Simulation summary

HSE06 hybrid DFT predicts that Cd2Hg4Se3S3 (space group P1) has a cell volume per atom of 27.6 A^3/atom.
CHGNet 0.3.0 (machine-learned potential) gives W3GaC2 (space group P63/mmc) (at 8 GPa) a cell volume per atom of 12.1 A^3/atom.